Simulation summary

F + Cd system (two neutral atoms in free space), spin-polarized (unrestricted), lowest state found | scalar-relativistic r2SCAN | ⟨S²⟩(R = 0.2 Å) 0.76 | ⟨S²⟩(R = 0.25 Å) 3.75 | ⟨S²⟩(R = 0.3 Å) 3.75 | ⟨S²⟩(R = 0.35 Å) 0.76 | ⟨S²⟩(R = 0.4 Å) 0.76 | ⟨S²⟩(R = 0.45 Å) 0.76
Fe + Bi system (two neutral atoms in free space), spin-polarized (unrestricted), lowest state found | scalar-relativistic r2SCAN | ⟨S²⟩(R = 0.8 Å) 3.76 | ⟨S²⟩(R = 0.9 Å) 3.76 | ⟨S²⟩(R = 1 Å) 0.76 | ⟨S²⟩(R = 1.1 Å) 3.76 | ⟨S²⟩(R = 1.2 Å) 3.76 | ⟨S²⟩(R = 1.3 Å) 0.93
Si + As system (two neutral atoms in free space), spin-polarized (unrestricted), lowest state found | scalar-relativistic r2SCAN | ⟨S²⟩(R = 1.8 Å) 0.76 | ⟨S²⟩(R = 2 Å) 0.76
As + Sb system (two neutral atoms in free space), spin-polarized (unrestricted), lowest state found | scalar-relativistic r2SCAN | ⟨S²⟩(R = 0.7 Å) 0.00 | ⟨S²⟩(R = 0.8 Å) 0.00 | ⟨S²⟩(R = 0.9 Å) 0.00 | ⟨S²⟩(R = 1 Å) 0.00 | ⟨S²⟩(R = 1.1 Å) 0.00 | ⟨S²⟩(R = 1.2 Å) 0.00
Ca + V system (two neutral atoms in free space), spin-polarized (unrestricted), lowest state found | scalar-relativistic r2SCAN | ⟨S²⟩(R = 1.8 Å) 8.89 | ⟨S²⟩(R = 2 Å) 9.07 | ⟨S²⟩(R = 2.2 Å) 9.18 | ⟨S²⟩(R = 2.4 Å) 9.25
Zn + In system (two neutral atoms in free space), spin-polarized (unrestricted), lowest state found | scalar-relativistic r2SCAN | ⟨S²⟩(R = 1.3 Å) 3.76 | ⟨S²⟩(R = 1.4 Å) 3.76 | ⟨S²⟩(R = 1.5 Å) 3.76 | ⟨S²⟩(R = 1.6 Å) 0.76 | ⟨S²⟩(R = 1.8 Å) 0.76 | ⟨S²⟩(R = 2 Å) 0.76
Na + Sb system (two neutral atoms in free space), spin-polarized (unrestricted), lowest state found | scalar-relativistic r2SCAN | ⟨S²⟩(R = 0.5 Å) 0.00 | ⟨S²⟩(R = 0.6 Å) 0.00 | ⟨S²⟩(R = 0.7 Å) 0.00 | ⟨S²⟩(R = 0.8 Å) 0.00 | ⟨S²⟩(R = 0.9 Å) 0.00 | ⟨S²⟩(R = 1 Å) 0.00
N + P system (two neutral atoms in free space), spin-polarized (unrestricted), lowest state found | scalar-relativistic r2SCAN | ⟨S²⟩(R = 0.8 Å) 0.00 | ⟨S²⟩(R = 0.9 Å) 0.00 | ⟨S²⟩(R = 1 Å) 0.00 | ⟨S²⟩(R = 1.1 Å) 0.00 | ⟨S²⟩(R = 1.2 Å) 0.00 | ⟨S²⟩(R = 1.3 Å) 0.00
N + W system (two neutral atoms in free space), spin-polarized (unrestricted), lowest state found | scalar-relativistic r2SCAN | ⟨S²⟩(R = 0.2 Å) 0.75 | ⟨S²⟩(R = 0.25 Å) 0.75 | ⟨S²⟩(R = 0.3 Å) 0.75 | ⟨S²⟩(R = 0.35 Å) 0.75 | ⟨S²⟩(R = 0.4 Å) 0.75 | ⟨S²⟩(R = 0.45 Å) 0.75
Si + P system (two neutral atoms in free space), spin-polarized (unrestricted), lowest state found | scalar-relativistic r2SCAN | ⟨S²⟩(R = 0.9 Å) 0.76 | ⟨S²⟩(R = 1 Å) 0.76 | ⟨S²⟩(R = 1.1 Å) 0.76 | ⟨S²⟩(R = 1.2 Å) 0.76 | ⟨S²⟩(R = 1.3 Å) 0.76 | ⟨S²⟩(R = 1.4 Å) 0.76
Cl + Ru system (two neutral atoms in free space), spin-polarized (unrestricted), lowest state found | scalar-relativistic r2SCAN | ⟨S²⟩(R = 0.25 Å) 3.79 | ⟨S²⟩(R = 0.3 Å) 4.34 | ⟨S²⟩(R = 0.35 Å) 1.03 | ⟨S²⟩(R = 0.4 Å) 0.78 | ⟨S²⟩(R = 0.45 Å) 0.77 | ⟨S²⟩(R = 0.5 Å) 0.76
Mn + Kr system (two neutral atoms in free space), spin-polarized (unrestricted), lowest state found | scalar-relativistic r2SCAN | ⟨S²⟩(R = 1.2 Å) 3.76 | ⟨S²⟩(R = 1.3 Å) 3.76 | ⟨S²⟩(R = 1.4 Å) 3.76 | ⟨S²⟩(R = 1.5 Å) 3.77 | ⟨S²⟩(R = 1.6 Å) 8.77 | ⟨S²⟩(R = 1.8 Å) 8.79
Rb + Y system (two neutral atoms in free space), spin-polarized (unrestricted), lowest state found | scalar-relativistic r2SCAN | ⟨S²⟩(R = 2.2 Å) 2.03 | ⟨S²⟩(R = 2.4 Å) 2.05 | ⟨S²⟩(R = 2.6 Å) 2.08 | ⟨S²⟩(R = 2.8 Å) 2.12 | ⟨S²⟩(R = 3 Å) 2.15 | ⟨S²⟩(R = 3.25 Å) 2.18
Sb + Au system (two neutral atoms in free space), spin-polarized (unrestricted), lowest state found | scalar-relativistic r2SCAN | ⟨S²⟩(R = 1.5 Å) 2.01 | ⟨S²⟩(R = 1.6 Å) 2.01 | ⟨S²⟩(R = 1.8 Å) 2.01 | ⟨S²⟩(R = 2 Å) 2.01 | ⟨S²⟩(R = 2.2 Å) 2.01 | ⟨S²⟩(R = 2.4 Å) 2.01
an isolated pair of neutral Li and Pb atoms, lowest electronic state found, spin-unrestricted | scalar-relativistic r2SCAN | ⟨S²⟩(R = 0.125 Å) 0.76 | ⟨S²⟩(R = 0.15 Å) 0.76 | ⟨S²⟩(R = 0.2 Å) 0.76 | ⟨S²⟩(R = 0.25 Å) 0.76 | ⟨S²⟩(R = 0.3 Å) 0.76 | ⟨S²⟩(R = 0.35 Å) 0.76
an isolated pair of neutral Be and K atoms, lowest electronic state found, spin-unrestricted | scalar-relativistic r2SCAN | ⟨S²⟩(R = 1.3 Å) 3.75 | ⟨S²⟩(R = 1.4 Å) 3.75 | ⟨S²⟩(R = 1.5 Å) 3.75 | ⟨S²⟩(R = 1.6 Å) 3.75 | ⟨S²⟩(R = 1.8 Å) 0.78 | ⟨S²⟩(R = 2 Å) 0.78